{"compound": "hydroxylated (101) surface of α-cristobalite SiO2, 4.9 OH nm⁻², all single silanols", "system": "reaction O-Ni(acac)* + H2O → O-Ni(OH)* + Hacac (co-reactant's ligand exchange; following O-H* + Ni(acac)2 → O-Ni(acac)* + Hacac; the grafted Ni is bonded to one O and one OH of the surface), 1.63 nm² cell", "method": "rev-vdW-DF2//r2SCAN+rVV10", "remark": "r2SCAN+rVV10 missed its lab check on barriers; its electronic state is in doubt; the saddle may be that of another motion", "reverse activation energy from the adsorbed products [eV]": 0.72}
{"compound": "NiSi2", "space_group": "Fm-3m, cubic", "system": "lithium in an interstitial position", "method": "DFT (r2SCAN)", "Li Bader charge [e]": 0.84, "local magnetic moment on Li [Bohr magnetons]": 0, "Ω_rel [Å3]": 8.3, "shortest Li-Si interatomic distance [Å]": 2.42, "shortest Li-Ni interatomic distance [Å]": 2.68}
{"compound": "surface step CH3C(O)2CHC(CH3)O* + O* → CH3C(O)2CHC(CH2)O* + OH* on the (100) face of rhodium", "method": "RPBE//rev-vdW-DF2", "remark": "a lower path, on which other bonds change too, may exist", "ETS − EIS, with the reactants adsorbed separately as the initial state [eV]": 1.04}
{"compound": "amorphous form of In2O3", "system": "O atom (bonded to 3 In; 2.79 Å from the defect) at interstitial H (charge +1; as a hydroxyl; nearest metals In at 2.5 Å, In at 2.6 Å, In at 2.7 Å, In at 2.8 Å and In at 3.0 Å)", "method": "LAK on r2SCAN geometries", "remark": "such values missed their lab check; a learned potential made the glass", "¹⁷O NMR quadrupolar coupling parameter C_Q [MHz]": 4.38}
{"compound": "amorphous multicomponent oxide with In, Ga and Zn cations in a mole ratio of 2:3:1", "system": "O atom (bonded to 2 In and 2 Zn at 2.03 to 2.16 Å), defect-free, quenched sample 7", "method": "LAK on r2SCAN geometries", "remark": "such values missed their lab check; a learned potential made the glass", "¹⁷O NMR quadrupolar coupling parameter C_Q [MHz]": 2.82}
{"compound": "amorphous GeSe", "system": "reaction Ge-Ge + CH3OH → Ge-OCH3 + H-Ge of one molecule with one Ge-Ge bond, at one 2.52 Å bond picked for a low transition state and for a low product, with the attacked Ge bonded to 3 Se and 1 Ge, and the leaving Ge to 2 Se and 2 Ge at angles of 96°, 102° and 140° to the bond, at the transition state", "method": "r2SCAN+rVV10", "remark": "a learned potential made the glass; other bonds change too; a higher saddle may lie on the way", "Bader charge on the attacked Ge atom [e]": 1.26, "QTAIM charge of the leaving Ge atom [e]": 0.53, "q_Bader(O of the molecule) [e]": -1.17, "q_Bader(transferred H) [e]": 0.21}
{"compound": "aqueous-phase hydrolysis of the In-Sb linkage by H3O⁺ in the InCl2(H2O)-SbH2 cluster representing InSb", "system": "3 further explicit waters, etchant at 1 mol/L, hydrolysis", "method": "ωB97M-V/SMD//B3LYP-D4", "remark": "this method missed its lab check; the metal has fewer neighbors than in many solids, so may react far more easily than its film; the metal may hold too few waters; ωB97M-V's barriers on metals are below measured ones", "gas-phase electronic contribution to ΔG‡ at 25 °C [kJ mol⁻¹]": 3.9, "implicit solvation contribution to the free energy barrier at 25 °C [kJ mol⁻¹]": 40.9, "ZPE part of the Gibbs barrier (25 °C) [kJ mol⁻¹]": -1.9, "thermal enthalpy component of the free energy barrier at 25 °C [kJ mol⁻¹]": -3.1}
{"compound": "amorphous multicomponent oxide with In, Ga and Zn cations in a mole ratio of 1:3:6", "system": "O atom (neighbours Ga at 1.84 Å (which has 3 O), Zn at 1.94 Å (4 O), In at 2.08 Å (5 O); 2.92 Å from the defect) at an O vacancy holding one H (charge 0; as H on metal; the missing O was bonded to 2 Ga and 1 Zn; nearest metals Ga at 1.7 Å, Zn at 2.0 Å, Ga at 2.3 Å, Zn at 3.2 Å and Ga at 3.3 Å)", "method": "LAK on r2SCAN geometries", "remark": "not checked against measurements; a learned potential made the glass; this form is never the stable one in HSE06", "A_iso(¹⁷O) [MHz]": -38.8, "principal ¹⁷O hyperfine coupling constant of smallest magnitude [MHz]": -22.3, "principal ¹⁷O HFCC (middle in magnitude) [MHz]": -22.9, "principal value of A(¹⁷O) with the largest magnitude [MHz]": -71.3}
{"compound": "3C-SiC (F-43m) containing 3.0×10²¹ cm⁻³ of substitutional Mg_C (6.25% of the C sublattice)", "system": "periodic array of neutral dopants, at the undoped r2SCAN lattice, site symmetry 3m, no spin-orbit coupling", "method": "HSE06 on r2SCAN geometries", "remark": "not checked against measurements; another form is close in energy, and other methods may prefer it", "calculated eigenvalue gap between occupied and empty bands of the doped system on the k-mesh used [eV]": 0.541}
{"compound": "initially adsorbate-free monoclinic WO3(001) after uptake of 3.7 HCl per nm²", "system": "reaction HCl(g) → HCl(surface, split or whole), 1.08 nm² cell", "method": "rev-vdW-DF2//r2SCAN+rVV10", "remark": "not checked against measurements", "cumulative average reaction energy up to this coverage, starting from zero [eV]": -0.75, "average reaction energy from 2.8 per nm² to this coverage [eV]": -0.74}
{"compound": "vanadium at the Σ5 (310)[001] symmetric tilt grain boundary in fcc copper", "system": "one solute atom per 0.81 nm²", "method": "RPBE", "remark": "the same calculation in r2SCAN missed its lab check", "E_seg at the most favorable segregation site, relative to a substitutional site in bulk Cu (negative if bound) [eV]": -0.46}
{"compound": "amorphous In-Ga oxide (In:Ga = 1:1)", "system": "In atom (bonded to 5 O and 1 H; to 6 O without the defect; 2.02 Å from the defect) at an O vacancy with one H 3.2 Å away (charge -1; as H on metal; the missing O was bonded to 3 In and 1 Ga; the metals nearest to the vacant site are Ga at 1.7 Å, In at 1.8 Å, In at 2.5 Å, Ga at 3.6 Å and Ga at 3.7 Å)", "method": "DFT (r2SCAN)", "remark": "such values missed their lab check, which had only other elements; a learned potential made the glass; metals trap two of the electrons, and in HSE06 such forms are almost never as stable as charge +1", "indium-115 quadrupolar coupling C_Q [MHz]": -256, "η (EFG)": 0.88}
{"compound": "hydroxylated monoclinic ZrO2(-111), with 4.5 bridging OH per nm²", "system": "surface Zr atom (bonded to 6 O, and to C of the adsorbate; 1.2 Å below the adsorbate-free surface's top heavy atom) beside intact adsorbed 1,3-dimethylimidazol-2-ylidene, coverage 0.75 per nm²", "method": "HSE06 ΔSCF on r2SCAN+rVV10 geometries", "remark": "its lab check passed, but had no case like this; its calibration, in a metal, may not carry over; a bond of the surface opens; less sure for a transition metal in a compound", "Zr 3d5/2 BE (vs. E_vac of the adsorbate-free surface, one-point calibration to experiment) [eV]": 186.26}
{"compound": "amorphous multicomponent oxide with In, Ga and Zn cations in a mole ratio of 2:1:1", "system": "In atom (bonded to 6 O; to 7 O without the defect; 2.44 Å from the defect) at an O vacancy (charge +2; the missing O was bonded to 3 In and 1 Zn; nearest metals In at 2.2 Å, In at 2.4 Å, In at 2.4 Å, Zn at 2.9 Å and Ga at 3.5 Å)", "method": "HSE06 on r2SCAN geometries", "remark": "such values missed their lab check, which had only other elements; a learned potential made the glass; includes a lasting rearrangement of the glass", "indium-115 quadrupolar coupling C_Q [MHz]": -186}
{"compound": "Si(001)–SiO2 interface", "system": "Si atom (bonded to 1 O at 1.63 Å, 1 F at 1.77 Å and 2 Si at 2.32 Å; bonded to the added F; 1.1 Å into the Si from the interface) at a regular Si-Si bond with added F (charge +1; 0.2 Å into the amorphous SiO2 from the interface) in a stack", "method": "HSE06 ΔSCF", "remark": "atoms' shifts narrowly missed their lab check; one small model of the interface; the frozen core made Si's shifts 12% too large in test molecules", "Si 2p binding energy shift with respect to the average in the interior of defect-free silicon [eV]": 2.97}
{"compound": "reaction TiCpCl3* → Ti(cyclo[CCHCHCHCH])Cl3* + H* on Al-terminated Al3Ti(110) precovered with 17.1 H per nm²", "system": "1.4 nm² cell", "method": "harmonic transition-state theory on rev-vdW-DF2", "remark": "this method missed its lab check on clean surfaces' barriers; the surface itself rearranges; the layer rearranges into a higher form than its reference, and a lower one may exist; the search may have missed a lower arrangement of the layer; any barrier to entering the layer is left out; may be too fast, as any rise to the separated fragments isn't counted", "log10 of the probability of reaction per impinging gas molecule at 300 °C, provided the layer does not block it": -5.0}